Relaxed structures from a DFT study of Na on Sr's site next to Sc on Ti's site in SrTiO3 (I4/mcm)

They can include metastable forms, forms that only their symmetry keeps from distorting, and reference structures, such as a clean host or a free molecule. Many lattices were held, and may come from another functional. Learned potentials proposed many of the starting structures, and made any amorphous part.

A supercell with the defect (1 Na, 78 O, 1 Sc, 25 Sr and 25 Ti atoms, charge -1, net moment 1 μB), relaxed in HSE06:
130
Lattice="11.0356 -5.5178 0 8.2767 8.2767 3.913 -2.7588 2.759 11.7386" pbc="T T T"
Sr 11.069 -2.812 1.943
Sr 2.805 0.007 1.947
Sr 5.562 2.762 1.948
O 8.314 -2.824 2.01
Sr 8.3 0.008 1.957
O 5.471 0.07 2.02
O 11.006 0.131 2.001
O 2.839 2.682 2.018
O 12.287 -1.521 3.798
Ti 8.267 -2.837 3.892
O 6.806 -1.449 3.889
O 4.025 -1.276 3.925
Ti 11.013 -0.124 3.908
Ti 5.55 0.006 3.886
O 12.488 1.298 3.936
Ti 2.822 2.79 3.901
Ti 8.34 2.75 3.9
Ti 13.93 2.79 3.938
O 6.786 4.07 3.88
O 12.311 4.068 3.909
O 9.558 4.214 3.934
O 15.078 4.231 3.906
Ti 5.57 5.51 3.892
Ti 11.103 5.5 3.891
O 6.968 6.816 3.94
O 9.73 -4.044 4.03
O 9.559 -1.287 3.975
O 1.445 1.273 3.96
O 6.944 1.305 4.012
O 4.208 1.462 4.049
O 9.691 1.466 4.021
O 15.277 1.504 4.016
O 4.036 4.218 3.965
O 9.715 6.975 4.027
Na 13.936 -0.048 5.83
O 11.241 0.061 5.761
O 8.177 -2.755 5.908
Sr 11.09 -2.801 5.853
O 5.523 -0.116 5.935
Sr 2.795 0.021 5.857
Sr 8.239 -0.01 5.865
Sr 16.616 2.725 5.879
O 2.694 2.767 5.917
Sr 5.549 2.785 5.853
Sr 11.062 2.756 5.862
O 13.728 2.835 5.894
O 8.208 2.878 5.917
O 5.599 5.478 5.924
Sr 8.323 5.521 5.855
O 11.037 5.458 5.927
Sr 13.829 5.528 5.875
O 8.206 8.301 5.927
O 9.485 1.321 7.737
Ti 8.312 -2.744 7.789
O 9.715 -1.533 7.768
Ti 5.537 0.045 7.809
Sc 11.093 0.007 7.81
O 4.051 1.246 7.803
O 15.089 1.313 7.817
O 6.776 1.464 7.822
Ti 13.819 2.679 7.789
Ti 2.806 2.825 7.778
Ti 8.333 2.767 7.804
O 15.262 4.068 7.844
Ti 5.575 5.517 7.786
Ti 11.111 5.51 7.802
O 9.548 6.809 7.823
Ti 8.345 8.259 7.806
O 6.969 -1.317 7.943
O 1.292 1.416 7.87
O 4.257 4.013 7.888
O 9.737 4.053 7.922
O 12.512 4.285 7.927
O 6.792 6.982 7.886
O 12.344 1.602 7.954
O 1.52 4.125 8.034
O 6.968 4.243 7.968
O 8.345 -2.786 9.833
Sr 2.796 0.022 9.759
Sr 8.299 0.005 9.785
O 5.511 0.087 9.848
Sr 0.044 2.748 9.774
O 8.287 2.66 9.836
Sr 5.568 2.774 9.773
Sr 11.07 2.782 9.819
O 13.872 2.76 9.847
Sr 2.822 5.522 9.791
Sr 8.316 5.528 9.777
Sr 13.822 5.51 9.791
O 5.446 5.572 9.843
O 8.307 8.22 9.84
Sr 5.55 8.264 9.78
O 10.92 0.05 9.891
O 2.841 2.642 9.853
O 11.025 5.598 9.853
O 6.807 -1.454 11.724
Ti 5.597 0.027 11.726
Ti 11.091 -0.006 11.725
Ti -2.69 2.748 11.714
Ti 2.822 2.757 11.702
Ti 8.345 2.771 11.739
Ti 13.851 2.771 11.72
O 1.298 4.051 11.693
O 6.798 4.055 11.713
O 12.313 4.052 11.738
O 9.563 4.201 11.715
Ti 5.573 5.518 11.715
Ti 11.078 5.53 11.724
Ti 8.324 8.303 11.721
O 6.796 9.541 11.72
O 9.566 -1.319 11.827
O 1.438 1.297 11.815
O 6.966 1.301 11.839
O 12.476 1.297 11.777
O 4.045 4.199 11.776
O 15.078 4.199 11.833
O 6.952 6.797 11.806
O 4.208 1.445 11.892
O 9.711 1.454 11.898
O 12.465 6.787 11.902
O 9.707 6.945 11.866
O 4.186 6.964 11.857
Sr 11.088 2.731 13.703
O 5.521 5.452 13.749
Sr 8.294 5.536 13.677
Sr 13.862 5.517 13.697
Sr 5.554 8.275 13.687
O 13.719 2.796 13.756
O 10.955 5.37 13.797
O 8.228 8.33 13.752
